First-principles data

Mn$_2$B$_2$Si in Cmmm, -1.6% biaxial strain parallel to (001) / HSE06 hybrid DFT / theoretical VBM–CBM gap: 0.00 eV
Ba$_2$FeO$_3$ in Immm / HISS (remark: doubtful) / theoretical VBM–CBM gap: 1.78 eV
Ca$_4$B$_2$O$_6$BrCl in P3m1 / r2SCAN meta-GGA / theoretical VBM–CBM gap: 3.99 eV
Sn$_2$Pb$_3$Si$_3$ in Cmm2, (001) biaxial strain, ε$_∥$ = +1%, ε$_⊥$ = 0 / HSE06 hybrid DFT / theoretical VBM–CBM gap: 0.00 eV
Ta2Pd in I4/mcm / HSE06 hybrid DFT / theoretical VBM–CBM gap: 0.00 eV
V$_2$MnIr$_3$ in P4/mmm / HSE06 hybrid DFT / theoretical VBM–CBM gap: 0.00 eV
NbV$_5$ in Cmmm / DFT (PBEsol) / theoretical VBM–CBM gap: 0.00 eV
Ta$_4$W in R$\bar{3}$m, uniaxial strain ∥ [11$\bar{2}$0]: -4.5% / r2SCAN meta-GGA / theoretical VBM–CBM gap: 0.00 eV